Computed values

Formula  Space group  Case  Functional  Result
tetragonal Ca₃W₂N₆  I4/mmm  -3.6% biaxial strain in the (001) plane  GGA-PBEsol  minimum optical phonon frequency ω_min at the Γ point (imaginary modes negative) 74.50 1/cm
tetragonal Sr₂MgLi  P4mm  -  PET-OMAD-S (machine-learned potential)  minimum optical phonon frequency ω_min at the Γ point (imaginary modes negative) 58.28 1/cm
orthorhombic MgCdO₂  Pmmn  -  PET-OMAD-S (machine-learned potential)  minimum optical phonon frequency ω_min at the Γ point (imaginary modes negative) 86.24 1/cm; isotropic average of the lattice thermal conductivity tensor at 300 K 5.600 W/m·K; direction-averaged lattice contribution to the thermal conductivity at 300 K with every element isotopically pure 5.652 W/m·K
rhombohedral Mo₂TiS₃Se₃  R3  -  r2SCAN+rVV10  minimum optical phonon frequency ω_min at the Γ point (imaginary modes negative) -72.69 1/cm